Simulation summary

DFT (PBEsol) predicts that indium(III) fluoride (R-3c, no. 167) (biaxial ε_∥ = -2%, (0001) plane) (remark: doubtful: the pseudopotential, basis or grid may have caused an error) has an energy difference ΔE with respect to the unstrained lattice of 1.350 meV/atom and an average in-plane stress (tensile positive) of -0.333 GPa.
LAK gives nickel monosilicide (Pmmn, no. 59) a DOS near E_F (about ±0.2 eV) of 0.253 states/eV per atom and a mean carrier speed at the Fermi energy of 6.130 10⁵ m/s.
MS-B86bl gives AlGaMg4Pd2 (P-6, no. 174) (remark: doubtful: it includes the strain energy of another functional's geometry) a ΔE_f of -0.53 eV/atom.
WC gives CrGa (Pm-3m, no. 221) (under uniaxial strain of +1.6% in the [111] direction) a DOS near E_F (about ±0.4 eV) of 0.880 states/eV per atom and a maximum local spin moment of 2.761 μB.
DFT (PBEsol) gives CrN5VW3 (R3m, no. 160) (external pressure of 1.5 GPa) (remark: not the ground state) a volumetric change of -0.424 %.
hybrid DFT (HSE06) predicts that Hf7O16Pb2 (R-3, no. 148) (under +3.6% shear between [1-100] and [0001]) has an average nearest-neighbor distance of 2.102 Å, a minimum distance from O to its nearest neighbors of 2.018 Å and a longest O bond length in the first coordination shell of 2.763 Å.
revPBE0 predicts that Cl6NiPb (R-3, no. 148) has a calculated direct band gap of 2.172 eV.
vdW-DF3-opt1 predicts that Al3Ga5Se7Te (P3m1, no. 156) (biaxial ε_∥ = -0.75%, (0001) plane) has a calculated bandgap energy of 0.40 eV.